Calculations on an ordered monolayer of the phosphonic acid C6H7O3P (R-PO(OH)2 → RPO3H* + ½ H2, R = phenyl) on bare Cu(100) (3.94 molecules per nm², 2 per cell) with rev-vdW-DF2 (remark: this kind of calculation missed its lab check; such changes were mostly too negative) yield a change in work function on coating of -1.77 eV.